Computed values

Crystal, Symmetry, Case, Functional, Remark, Result
"CH3CH2I(ads) → CH3CHI(ads) + H(ads) on Ru(0001) with 1.3 nm⁻² of preadsorbed 2,4-dimethylpentadienyl", -, "1.59 nm² cell, dmpd: 2,4-dimethylpentadienyl", optB88-vdW//rev-vdW-DF2, "the same calculation in rev-vdW-DF2 missed its lab check on clean surfaces' barriers; only an estimate, as no saddle converged; further bonds break past the saddle", reaction barrier measured from the adsorbed reactant 1.00 eV; reverse activation energy relative to the separately adsorbed products 0.96 eV
diamond(100)(2×1) with each dimer atom capped by one F, -, "etch step (*C)2(*CF)CF + F(g) → (*C)(*CF)CF2 + *C• (F• breaking the C-C back bond), 1.01 nm² cell", HSE06-D3(BJ)//r2SCAN+rVV10, this method missed its lab check on barriers; semilocal DFT tends to lower or remove radicals' barriers, "intrinsic barrier from the adsorbed state 3.26 eV; relative energy of the transition state, with the separated reactants as zero 3.23 eV; backward reaction barrier 1.25 eV"
tetragonal Nb4N3, #139, "V_N–O complex, the lowest of the inequivalent N sites", DFT (r2SCAN), "not checked against measurements; the lowest interstitial has a host atom off its site, which may take a high barrier to reach; in the undisturbed crystal it would dissolve less, bind to vacancies more strongly and perhaps move faster", log₁₀ c_v for 50% O trapping at 100 °C (c_v in vacancies per host atom) -15.1; log₁₀ c_v for 50% O trapping at 400 °C (c_v in vacancies per host atom) -8.3; log₁₀ c_v for 50% O trapping at 800 °C (c_v in vacancies per host atom) -5.2
reaction SiH3N(CH3)2* → N(CH3)2* + SiH3* on Si-terminated TaSi2(10-12) whose surface already holds 7.9 CH3O per nm², -, 1.53 nm² cell, harmonic transition-state theory on optB88-vdW//rev-vdW-DF2, "the same calculation in rev-vdW-DF2 missed its lab check on clean surfaces' barriers; the surface itself rearranges; the layer rearranges into a lower form than its reference; an adsorbed state may be short-lived; it may split as it lands; the layer has a lower arrangement that the search missed; counts from the reactant's rearranged layer; the top may be too high, as its layer is in a higher form than the reactant's; the search may have missed a lower arrangement of the layer; may include a further rebuilding of the surface; only an estimate, as no saddle converged; may be too fast, as any rise to the separated fragments isn't counted", log10 of the rate constant of the forward reaction in s⁻¹ at 200 °C -7.6; log10 of the rate constant of the forward reaction in s⁻¹ at 300 °C -4.7; log10 of the rate constant of the forward reaction in s⁻¹ at 400 °C -2.6
gas-phase dissociative ionization e⁻ + NbCl4(NHMe) → NbCl4 + NHMe⁺ (rearranged) + 2 e⁻, -, -, CCSD(T)//ωB97X-D3(BJ), not checked against measurements; some of this molecule's thresholds have a large triples correction, "E_th (thermochemical, 0 K) 8.74 eV"
silicon at a Σ19 [1-10](116) symmetrical tilt grain boundary in body-centered cubic tungsten, -, "substituting for W, 3.23 solute atoms per nm²", PBEsol with spin–orbit coupling + Landauer transport, the same calculation in r2SCAN missed its lab check on pure metals' clean boundaries; the functionals differ widely on the added resistance; may not be converged, ΔRA relative to the clean boundary 0.2 fΩ m²; specific resistance 1.62 fΩ m²; electron reflection coefficient R (mean) 56.8 %; G/A (Landauer) 0.3509 ×10¹⁵ S/m²
the reaction Si2Cl6* → SiCl2SiCl3* + Cl* on Si-terminated tetragonal MoSi2(112) precovered with 1.8 C6H6 per nm², -, 1.65 nm² cell, RPBE//rev-vdW-DF2, "the reactant is unbound in this method, so this means little", reaction barrier measured from the adsorbed reactant 0.79 eV
distorted cubic TaN(100) without adsorbates, -, "Cl atom (bonded to Ta, and to Ta of the surface; one of 4 alike) of intact adsorbed TaCl5, coverage 0.65 per nm²", r2SCAN+rVV10, "the thin slab distorts; the surface is metastable, as it has a lower form", bonded Cl–Ta distance 2.51 Å; chlorine–tantalum bond distance to the surface 2.48 Å; height h above the top non-H atom of the adsorbate-free slab 1.8 Å
"H-covered Si0.5Ge0.5(100) surface (2×1, 1 H on each dimer atom)", -, "etch step (*GeH)(*Si)2SiH + Cl2(g) → (*GeH)(*Si)SiHCl + *SiCl (Cl2 breaking the Si-Si back bond), at the Si that starts bonded to H at 1.49, Si at 2.35, Si at 2.36 and Ge at 2.46 Å, whose 2.36 Å bond breaks, 1.22 nm² cell", RPBE//r2SCAN+rVV10, not checked against measurements; one random arrangement of the alloy, energy change on adsorption of the intact reactant (negative if bound) 0.07 eV; E(product) − E(separated reactants) -1.37 eV
MoO(NH)Cl3* dissociation to MoOCl3* + NH* on β-Mo2N(001) (Mo/N termination), -, -, harmonic transition-state theory on RPBE//rev-vdW-DF2, -, "log₁₀(k_−1/s⁻¹), reverse step, per site with θ = 1 for each reacting adsorbate, T = 300 °C 0.8"
lone Pt adatom on Pt(111) precovered with 0.25 ML of N, -, -, r2SCAN+rVV10, this method missed its lab check on metal adatoms; the program warned about an electronic state; the added element's arrangement is assumed, energy change on adsorbing an isolated atom on the surface (negative if bound) -4.086 eV
reaction Cu(P(CH3)3)(Cp)* → Cu(P(CH3)3)* + (Cp)* on Al-terminated θ-CuAl2(001) precovered with 21.9 Cu per nm², -, 1.83 nm² cell, harmonic transition-state theory on optB88-vdW//rev-vdW-DF2, "the same calculation in rev-vdW-DF2 missed its lab check on clean surfaces' barriers; the layer has a lower arrangement that the search missed; the saddle has no imaginary mode on a rigid slab; the layer is metastable; may be too fast, as any rise to the separated fragments isn't counted", log10 of the reactive uptake coefficient per gas-surface collision at T = 300 °C 0.0
4H-SiC, -, "vacancy–O defect pair (Va_{Si}–O_{i}), on the quasi-cubic site of Si, net spin 1 μB at charge -1 and 0 μB at charge -2, in a metastable form at charge -1", DD-r2SCAN, "the same atoms are lower as another defect; such barriers missed their lab check, and real ones can be far lower", "height of the crossing point above the initial-state minimum in the configuration coordinate diagram, electron capture at q = -1 0.07 eV; electron capture barrier from Marcus theory (initial charge state -1) 0.05 eV"
non-crystalline Ga-Zn oxide of metal composition Ga:Zn = 1:2, -, "Zn atom (bonded to 4 O; 3.84 Å from the defect) (the lower in coupling of 2 such) at an O vacancy (charge 0; the missing O was bonded to 4 Zn; nearest metals Zn at 1.5 Å, Zn at 1.6 Å, Zn at 1.9 Å, Zn at 2.2 Å and Zn at 3.1 Å)", LAK on r2SCAN geometries, such values missed their lab check; a learned potential made the glass, QCC C_Q for Zn-67 24.6 MHz
"initially bare Ge(100), with buckled dimers (p(2×2)), after adsorbing 7.8 I per nm²", -, 1.28 nm² cell, r2SCAN+rVV10, "a rebuilt layer, which a real surface needn't reach; this method missed its lab check on level shifts", "vacuum-level shift ΔE_vac from the unmodified surface, with the slab-interior potential as reference 0.89 eV"
bimolecular gas-phase exchange HfH2Cl2 + SiH4 → HfH3Cl + SiH3Cl, -, -, transition-state theory with Eckart tunneling on PW6B95-D3(BJ)//ωB97X-D3(BJ), not checked against measurements, "log10 rate constant (cm3 molecule-1 s-1, 100 °C, high-P limit) -28.0; log10 rate constant (cm3 molecule-1 s-1, 200 °C, high-P limit) -24.7; log10 rate constant (cm3 molecule-1 s-1, 300 °C, high-P limit) -22.7; log10 rate constant (cm3 molecule-1 s-1, 400 °C, high-P limit) -21.3"